According to ωB97M-V//r2SCAN+rVV10, the ligand transfer O* + Hacac → O-H* + acac*, which hands acac to a top In atom (originally bonded to 5 O) on bare bixbyite In2O3(111) (1.78 nm² cell) (remark: not checked against measurements) has an adsorption energy of the unreacted molecule (negative = exothermic) of -1.55 eV, a ΔE_rxn (separated reactants → product) of -2.02 eV and a reaction energy (from the separated reactants to the product, in the surface's lowest form found) of -2.38 eV.

At the PBE0-D3(BJ) level, the gas-phase reaction Ti(vinyl)Cl3 → TiCl3 + vinyl shows an initial-state Ti-C bond length for the ligand that is lost of 2.012 Å, a total Wiberg-Mayer bond order to the leaving ligand of 0.93, a reciprocal of the compliance constant of the bond that breaks of 231 N/m, a Q_Bader(L), L = leaving ligand, reactant geometry of -0.35 e and a bond snapping energy (electronic, unrelaxed fragments) of 286 kJ mol⁻¹.

At the DD-PBE0 level, hydrogen interstitial defect in a-In-Ga-O, In/Ga = 1/2 (sample #1, 180 atoms) (remark: a learned potential made the glass; the activation energy is too high, to judge by measurements; the highest saddle's energy is only estimated) shows an Em (long-range, from the deepest site), q = +1 of 1.51 eV.

According to TASK, oxygen vacancy (V_O) close to the interface between amorphous HfO2 and amorphous InGaZn4O7 (interface 1, depth 5.4 Å into a-HfO2, 3 hafnium neighbors) (remark: one site in one model; shallow levels aren't counted; the defect moves or rebonds away from this site; a lower structure may be missing) has a stable charge state q for any EF in the a-InGaZn4O7 gap of 2 e.

According to r2SCAN-D4//ωB97X-D3(BJ), gaseous CrO2F (name: fluorodioxochromium) (remark: not checked against measurements) has an anion vertical electron detachment energy (VEDE) of 3.18 eV.

At the PBEsol ΔSCF on r2SCAN geometries level, an Al atom (bonded to 4 O at 1.74 to 1.78 Å; 4.9 Å into the amorphous Al2O3 from the electrode's outer plane) in a stack of TiN(001)/a-Al2O3/TiN(001) stack (remark: atoms' shifts narrowly missed their lab check; one small model of the interface; the stack has a lower, rebuilt form; the oxide's binding energies are probably too high) shows an Al 2p core-electron binding energy (CEBE) from the Fermi level, with one-line calibration to experiment of 75.47 eV.

At the r2SCAN level, Ga2 Ir1 Li1 (space group Fm-3m, no. 225) (remark: not checked against measurements) shows a ballistic conductance per unit area across the (001) plane of 0.916 ×10¹⁵ S/m², a ballistic conductance per unit area across the (110) plane of 0.896 ×10¹⁵ S/m², a ballistic conductance per unit area across the (111) plane of 0.903 ×10¹⁵ S/m² and a mean ballistic G/A, averaged over all planes of 0.906 ×10¹⁵ S/m².

At the PBEsol level, chemical (antisite) disorder in Al1 Hf1 (space group Cmcm, no. 63) (degree of long-range order η = 0.00, 1 for perfect order, 0 for a random alloy) (remark: the lattice partly rebuilt itself on relaxing; a cell changed shape, which a film might not allow) shows a root mean square deviation (RMSD) of atomic positions from the lattice sites of 0.71 Å and a largest principal strain against the perfect crystal at equal volume (in any cell, uncertain by up to 2 points) of 12.0 %.

According to rev-vdW-DF2, CH3C(CH3)NCHCH surface species on a NiSi2(111) slab with silicon termination has a Bader charge on the adsorbate (net) of -1.84 e, a ΔΦ_ads at an area of 1.15 nm² per adsorbate of -0.72 eV and an ω_max of the adsorbate (harmonic) of 3064 cm-1.

At the a collision-limit estimate on CCSD(T)//PBE0-D3(BJ) with Lindemann falloff level, the gas-phase reaction CH3N(CH3)CH2CH2NCH2 → CH3N(CH3)CH2CH2 + CH2N (remark: not checked against measurements) shows a log10 of the upper-bound rate coefficient in s⁻¹ (300 °C, 100 Pa N2 buffer gas) of -7.6.

At the B3LYP-D4/C-PCM level, the second transition state in the aqueous cleavage of the Ge-H bond of Ge(GeH3)2(SiH3)-H (a cluster model of SiGe) by OH⁻ (3 further explicit waters, etchant at 1 mol/L, direct path with no adduct; at this point: H transfer) shows an interatomic distance r(Ge-H) for the bond to the departing group of 3.352 Å and an absolute value of the imaginary frequency of 1277 cm-1.

According to r2SCAN+rVV10, the reaction Si-N + H2O → Si-OH + H-N of one molecule with one Si-N bond in hydrogenated amorphous silicon nitride (SiN:H) with 20% H (modelled as Si44N62H26) (at one 1.8 Å bond picked as typical, with the attacked Si bonded to 4 N, and the leaving N to 3 Si at angles of 113° and 140° to the bond) (remark: the glass is a bond-switching model; includes a lasting rearrangement of the glass) has a ΔZPE of the pre-reaction complex (vs. free molecule + bare glass) of 0.12 eV.

According to PBEsol (partly with r2SCAN force constants) + T-matrix and Boltzmann transport, a gallium-on-carbon substitution in beta-SiC (charge state +2, 3 unpaired electrons, free-carrier scattering neglected, defect concentration 1 × 10²⁰ cm⁻³) (remark: the same calculation in r2SCAN missed its lab check on dopants that give free carriers; the defect's scattering is probably a little low; leaves out scattering by the defect's spin or reorientation; may not be converged in the phonon mesh; from a small supercell, whose images affect the defect strongly) has a lattice thermal conductivity at 300 K with a boundary scattering length of 20 nm of 28.1 W m⁻¹ K⁻¹, a lattice thermal conductivity at 300 K with a boundary scattering length of 100 nm of 59.3 W m⁻¹ K⁻¹ and a lattice thermal conductivity at 300 K with a boundary scattering length of 1000 nm of 95.6 W m⁻¹ K⁻¹.

At the harmonic transition-state theory on optB88-vdW//rev-vdW-DF2 level, the dissociation step *Co(CO)3(NO) → *Co(CO)3 + *NO on the (0001) facet of Co (remark: the same calculation in rev-vdW-DF2 missed its lab check on barriers; it probably has a faster way to split) shows a log₁₀ of the surface reaction probability per collision from the gas phase at 300 °C of 0.0.

At the r2SCAN+rVV10 level, ZrO2 with the monoclinic P21/c structure, La acceptors on 6.25% of the cation sublattice, O-site vacancies (1.56%) providing charge compensation (in-plane lattice fixed to the polar phase's (001) plane at +3% biaxial strain, most stable orientation of this phase, one Zr30La2O63 special quasirandom structure) shows a ⟨Z*⟩ of La of 4.32 e, a ⟨Z*⟩ of Zr of 5.27 e and a ⟨Z*⟩ of O of -2.65 e.

At the PBEsol ΔSCF on r2SCAN+rVV10 geometries level, a Hf atom (in C4H12HfO4; bonded to 4 O, and to O of the surface) of reacted Hf(OMe)4 (split into C3H9HfO3 (on O) and CH3O (on Si)) on amorphous SiO2 with 4.1 F per nm² (coverage 0.69 per nm²) (remark: not checked against measurements; one small patch, and a learned potential made the glass; the surface is metastable, as it has a lower form; other products may be lower; less sure for a transition metal in a compound) shows a core-level Hf 4f7/2 binding-energy shift (relative to Hf bonded to 4 O in gaseous Hf(OMe)4) of 0.44 eV.

According to r2SCAN+rVV10, Pt adatom on a free-standing 1T-HfSe2 monolayer containing a single top-layer Se vacancy (landing site for approach from below) (remark: this method missed its lab check) has a z − z_mid, with z_mid the mid-plane of the sheet of -0.92 Å.

At the transition-state theory on rev-vdW-DF2//r2SCAN+rVV10 level, bis(cyclopentadienyl)cobalt adsorbed on a full inhibitor layer of acetic acid (bound by AcOH → C2H3O2* + ½ H2; 6.7 per nm²) on clean Cu(111) surface (slab cell with a surface area of 1.48 nm²) (remark: not checked against measurements; with estimated vibrations) shows a log10 of the rate coefficient for molecular desorption in s⁻¹ at 150 °C of 12.5.

At the rev-vdW-DF2//r2SCAN+rVV10 level, the etch step *RuO + *Cl → RuOCl(g) (the Ru is an adatom, and takes Cl from the terrace) on (0001) surface of ruthenium carrying 6.0 Cl per nm² on the terrace (A = 1.01 nm² per surface cell) (remark: not checked against measurements; a structure isn't fully relaxed; its electronic state is in doubt; other bonds change too; the open-shell product is less sure) shows a ΔE_rxn (to separated products) of 4.38 eV and a product desorption energy from the most stable adsorption geometry found of 5.17 eV.

According to r2SCAN+rVV10//rev-vdW-DF2, the reaction Al(CH3CH(CH2)CH3)2(EtCp)* → Al(CH3CH(CH2)CH3)(EtCp)* + CH3CH(CH2)CH3* on Al-terminated RuAl(100) (remark: this method puts whole depositions too far uphill) has an energy change of the surface reaction, each species adsorbed on its own of 0.03 eV.

According to r2SCAN ΔSCF on HSE06 geometries, a Ge atom (bonded to 2 Si at 2.42 to 2.53 Å and 1 Ge at 2.47 Å; 2.0 Å from the defect's centre; 6.3 Å into the Si0.75Ge0.25 from the interface) at a Si vacancy (charge 0; 4.5 Å into the Si0.75Ge0.25 from the interface) in a stack of SiO2 on Si0.75Ge0.25(110) pseudomorphic to Si (remark: atoms' shifts narrowly missed their lab check; one small model of the interface) has a Ge 2p XPS chemical shift relative to the average binding energy inside defect-free Si0.75Ge0.25 of 0.01 eV.

According to rev-vdW-DF2, the surface reaction MoCl2(ads) + H(ads) → MoCl(ads) + HCl(ads) on Mo(110) (remark: this method puts whole depositions too far uphill) has an energy change of the surface reaction, each species adsorbed on its own of 2.53 eV.

According to HSE06, a complex of the oxygen vacancy and a magnesium-on-hafnium substitution in monoclinic HfO2 (charge -1, spin 1/2, on the O site with 3 Hf at a mean 2.08 Å, about C1 symmetry, nucleus: O with 3 Hf at 2.08 to 2.21 Å and 1 Mg at 2.33 Å, 4.43 Å from the atom with the most spin) has a local p-channel spin population (PAW-sphere projection) of 0.016 electrons.

According to one-shot HSE06 on r2SCAN+rVV10 orbitals and geometries, an unsupported (001) nanosheet of 2 cation layers taken from the Pbcn polymorph of GeO2 (isostructural with α-PbO2) (bare slab, Miller indices for a 4.3 × 5.3 × 4.8 Å cell) (remark: not checked against measurements) has an energy of the parent bulk crystal relative to bulk rutile (P42/mnm) of 115 meV per cation.